DFT results

| Crystal | Symmetry | System | experiment | Method | Remark | Result |
|---|---|---|---|---|---|---|
| Pt3Cu2 | P4/m | (110) surface, 8.6 Å film | - | rev-vdW-DF2 | - | work function 5.15 eV |
| CeNiAlSi3 | Cmcm | - | - | PET-OMat-S (machine-learned potential) | doubtful: it relaxed to a cell whose proportions differ from the given one's by over 8% | transverse speed of sound in a polycrystal 2.827 km/s; elastic Debye temperature 371.4 K |
| Y6Au4AlGa | I4/mmm | - | - | PBEsol | - | bulk modulus 85 GPa |
| ScSb5Se3Te6 | P1, No. 1 | neutral Sc antisite on the Sb site (Sc_Sb) (site 2 of 5), 30-atom supercell | - | HSE06+D3(BJ) | - | calculated widest gap near the Fermi level 1.103 eV; calculated gap between filled and empty levels 1.103 eV |
| Zr3Ti5N8 | F222, No. 22 | B substitutional on N (B_N) (site 2 of 5), substitution level 1/16 | - | HSE06 | - | density of states within about 0.4 eV of the Fermi level 0.322 states/eV per atom |
| SrCoSeO6 | P312 | neutral O vacancy, 27-atom cell | - | HSEsol | - | net spin moment of the cell 3 μB; largest spin moment on one atom 1.669 μB |
| Ag3Cu | P4/nmm, No. 129 | - | - | r2SCAN | - | density of states within about 0.2 eV of the Fermi level 0.275 states/eV per atom |
| Cr2CoB2 | P4/mbm | - | - | r2SCAN | - | volume 8.9 Å³ per atom |
| TiNiSi4 | C2/m, No. 12 | neutral Si vacancy defect (Vac_Si) (next to 4 Ni and 6 Si), 36-atom supercell | - | LDA | - | density of states within about 0.4 eV of the Fermi level 0.362 states/eV per atom |
| Ti2PtPdIn2 | P-6m2, No. 187 | - | - | r²SCAN+SOC | - | density of states within about 0.4 eV of the Fermi level 0.694 states/eV per atom |
| YRh2Zn3 | P6/mmm, No. 191 | - | - | r²SCAN+SOC | - | density of states within about 0.4 eV of the Fermi level 0.573 states/eV per atom |
| B20 PtAl | - | - | - | PBEsol | - | Poisson's ratio (Hill average) 0.324; longitudinal speed of sound in a polycrystal 4.928 km/s; transverse speed of sound in a polycrystal 2.515 km/s; elastic Debye temperature 344.6 K |
| D024 ZrPd3(10-11) surface | P63/mmc, No. 194 | 9.7 Å slab | - | WC | - | density of states within about 0.2 eV of the Fermi level 0.463 states/eV per atom |
| FeCo2Ni(11-20) surface | R3m, No. 160 | 7.4 Å slab | - | BEEF-vdW | - | work function 4.49 eV |
| SrH2PbO2Br2 | Cm, No. 8 | - | - | PBEsol | - | lowest optical phonon at the zone centre (negative if imaginary) 49.52 cm⁻¹ |
| Ba3Fe2PbO9 | P-3m1, No. 164 | neutral O vacancy defect (Vac_O) (next to 2 Fe), 30-atom supercell, referenced to the pure elements | - | HSE06 | doubtful: it includes the strain energy of another functional's geometry | formation energy -0.26 eV |
| LaPtNiAl | R3m, No. 160 | - | - | vdW-DF2 | - | density of states within about 0.4 eV of the Fermi level 0.595 states/eV per atom |
| Sc3Ru2Ga | P4/mmm, No. 123 | - | - | PBEsol | - | bulk modulus 127 GPa |
| Ti2GaN(11-20) surface | R3m, No. 160 | 5.9 Å slab | - | LDA | - | work function 3.30 eV |
| Cd2Zn3Se2Te3(010) surface | Cm, No. 8 | 6.4 Å slab | - | r2SCAN | - | electron affinity 3.56 eV |
| Ba6PdAg5 | C2/m, No. 12 | neutral Pd antisite on the Ag site (Pd_Ag) (next to 8 Ba), 36-atom supercell | - | r2SCAN | - | mean outward shift of the defect site's first shell of neighbours -0.087 Å; largest shift of a host atom 0.094 Å |
| MgRuO3 | P6322, No. 182 | - | - | HSE06 | - | formation energy -1.50 eV per atom |
| InGaZnO4 | R3m, No. 160 | - | InGaZnO4 (phase not stated): band gap 3.4 eV | PBEsol+U | - | calculated widest gap near the Fermi level 1.745 eV; calculated gap between filled and empty levels 1.745 eV |
| ZnGa2O4 | Imma | neutral Ga vacancy (4-fold site), 28-atom cell | - | HSE06 | - | calculated widest gap near the Fermi level 1.203 eV; calculated gap between filled and empty levels 0.000 eV; net spin moment of the cell 3 μB; largest spin moment on one atom 0.567 μB |